Within SevenNet-0 (machine-learned potential), MgZn3Se2Te2 [P3m1] (-2.4% biaxial strain in the (0001) plane) is found to have an energy relative to the unstrained cell of 8.211 meV/atom and a mean in-plane stress, positive in tension of -2.004 GPa.

Within r2SCAN+D3(BJ), monoclinic ScSeF [C2/m, no. 12] (+2.25% (001) biaxial strain, out-of-plane dimension fixed) is found to have an energy relative to the unstrained cell of 10.04 meV/atom and a mean in-plane stress, positive in tension of 3.809 GPa.

tetragonal BiZrLi [P4/nmm, no. 129] was studied in HSE06 (remark: without LO-TO splitting), where its highest zone-center phonon equals 290 cm-1.

trigonal MgKPCl$_{6}$ [P312, no. 149] (+1.2% isotropic strain within the (10-10) plane) was studied in PBEsol (remark: without LO-TO splitting), where its highest zone-center phonon equals 370 cm-1.

Within r²SCAN, AlInPSb [Cm] is found to have a hole mass (harmonic mean over directions) of 0.188 m_e and an energy of mixing from Al2PSb and In2PSb in the Cm structure of -3.625 meV/atom.

monoclinic SnZnIn$_{2}$N$_{4}$ [Pm, no. 6] was studied in TASK (remark: doubtful: the gap is so narrow that the bands may be inverted), where its electron effective mass equals 0.06 m_e.

Within r²SCAN, orthorhombic ordered Ga$_{0.5}$Al$_{0.5}$BSb$_{2}$ [Pmm2, no. 25] (+3% (001) biaxial strain, out-of-plane dimension fixed) is found to have a lowest optical phonon at the zone centre (negative if imaginary) of 71.63 cm⁻¹.

Within PET-OMAD-S (machine-learned potential), tetragonal ordered CdS$_{0.2}$Se$_{0.6}$Te$_{0.2}$ [I4mm, no. 107] is found to have an elastic constant C44 of 20.73 GPa, a Poisson's ratio (Hill average) of 0.332, a longitudinal speed of sound in a polycrystal of 3.617 km/s, a transverse speed of sound in a polycrystal of 1.816 km/s and an elastic Debye temperature of 213.4 K.